- initially unpassivated ruthenium (0001) surface with iodine adsorbed to an areal density of 1.3 atoms/nm², cell area 0.76 nm²: r2SCAN+rVV10 (remark: from a provisional projection) mean I-Ru ICOHP (added I bonded to 3 Ru, in an fcc hollow) -1.84 eV, mean I-Ru bond order ICOBI (added I bonded to 3 Ru, in an fcc hollow) 0.33